r2SCAN+rVV10 gives diyttrium carbide (space group P-3m1) a magnetic moment of 0.00 μB/atom.

r²SCAN gives LaMgNiGa2 (space group Imm2) a number of 5d electrons per lanthanum atom in filled states of 2.3, a mean energy of the filled lanthanum 5d states measured from the Fermi level of -2.08 eV, a number of 4f electrons per lanthanum atom in filled states of 0.2, a mean energy of the filled lanthanum 4f states measured from the Fermi level of -1.32 eV, a number of 3d electrons per nickel atom in filled states of 8.9 and a mean energy of the filled nickel 3d states measured from the Fermi level of -1.61 eV.

r²SCAN predicts that Mg2FeRuGe2 (space group Ibam) has an absolute value of eQV_zz/h at the germanium nucleus of 15.4 MHz and a highest nuclear quadrupole resonance frequency of germanium of 2.44 MHz.

r²SCAN gives RbY(SeO3)2 (space group Pnma) an elastic constant C11 of 28.2 GPa, an elastic constant C12 of 22.7 GPa, an elastic constant C13 of 17.2 GPa, an elastic constant C22 of 115 GPa, an elastic constant C23 of 28.6 GPa and an elastic constant C33 of 29.6 GPa.

r²SCAN gives the 119Sn Mössbauer resonance in Mg4NiSn (space group Immm) a Sn isomer shift δ (vs. CaSnO3 or SnO2) of 2.02 mm/s, a ΔEQ(Sn) of 0.51 mm/s, a Sn-site Vzz of -5.35 ×10²¹ V/m² and a tin electric field gradient (EFG) asymmetry parameter of 0.96.

r2SCAN+U gives BiMg2MnO6 (space group R3) a number of 6s electrons per bismuth atom in filled states of 1.5, a Bi 6s-band center vs. VBM (occupied states) of -8.94 eV, a number of 6p electrons per bismuth atom in filled states of 1.2, a Bi 6p-band center vs. VBM (occupied states) of -4.98 eV, a number of 3d electrons per manganese atom in filled states of 4.8 and a Mn 3d-band center vs. VBM (occupied states) of -4.58 eV.

r²SCAN predicts that Ba2AuZn3Sn4 (space group P-4m2) has a plasma energy of 3.91 eV, an RMS Fermi velocity of 7.28 ×10⁵ m/s, a ρ0λ product of 24.7 ×10⁻¹⁶ Ω m², a minimum plasma energy ħω_p of 3.14 eV, a largest principal plasma frequency of 4.24 eV and a product of resistivity and electron mean free path along the most favourable axis of 21.1 ×10⁻¹⁶ Ω m².

r²SCAN gives Y3ZrAl8 (space group R3m) a CIELAB lightness of 83, an a* value of -1, a color parameter b* of 5 and a C* of 5.